Calculated properties

DFT (PBEsol) predicts that the (11-20) LiNiOS surface (space group #160) (4.6 Å film) has a surface formation energy of 0.91 J/m^2.